Calculated properties

DFT (r2SCAN) run on Sr2NiO4 [Fd-3m] finished: magnetisation = 0.44 T, spin polarisation at Fermi level = -100 %